Calculated properties

Crystal	Space group	Case	Method	Result	measured
trigonal Ni9Bi	P-3	-	r2SCAN	density 9.41 g/cm³; energy above competing phases 87 meV/atom; cohesive energy 4.33 eV/atom; states at Fermi level 1.05 per eV per atom	-
monoclinic Cd4GeS6	Cc	-	HSEsol	calculated band gap 2.37 eV	band gap = 2.49 eV (single crystal, direct, photocurrent quantum yield spectra)
triclinic Lu2MoO4(SeO3)2	P-1	-	DD-RSH-CAM with spin-orbit coupling	calculated band gap 5.54 eV	-
orthorhombic Co3InSnGe	Cmmm	-	r2SCAN	net moment 0.00 μB per atom	-
monoclinic CsRbCr2Br6	P21	-	r²SCAN+rVV10	energy of formation -1.43 eV per atom	-
Sr2CaBr6	P321	-	r²SCAN+rVV10	net moment 0.00 μB per atom	-
K2Na5O2I3	I4/mmm	-	r2SCAN	net moment 0.00 μB per atom	-
Ba2HfNbO6	Fm-3m	-	r2SCAN	density 7.53 g/cm³; energy above competing phases 34 meV/atom; cohesive energy 6.74 eV/atom; states at Fermi level 0.24 per eV per atom	-
orthorhombic AcPd2Al3	Cmcm	-	r2SCAN	density 7.33 g/cm³; energy above competing phases 5 meV/atom; cohesive energy 4.56 eV/atom; states at Fermi level 0.41 per eV per atom	-
Ruddlesden-Popper K3Co2F7	-	-	r²SCAN+U	spin polarisation of a current along its best direction 0.0 %; largest altermagnetic splitting 0.00 eV; mean altermagnetic splitting 0.000 eV; lead of the best altermagnetic order over the best other -33.7 meV per magnetic atom	-
InSCl	P21/m	-	GW (G0W0@r²SCAN)	calculated band gap 3.51 eV	-
orthorhombic Nb3Ir2Si3	Cmcm	non-spin-polarized	PBE	density 10.10 g/cm³; cohesive energy 6.90 eV/atom; states at Fermi level 0.53 per eV per atom	-
PbBiO2Br	P4/mmm	-	r²SCAN+rVV10	shear modulus 30 GPa; Young's modulus 76 GPa	-
NdMnNiGe2	P4/nmm	-	r2SCAN	energy of formation -0.68 eV per atom	-
hexagonal CaAuAs	P63/mmc	-	r2SCAN	shear modulus 32 GPa; Young's modulus 83 GPa	-
layered hexagonal MgMoN2	-	-	r2SCAN	density 6.38 g/cm³; energy above competing phases -217 meV/atom; cohesive energy 5.30 eV/atom	-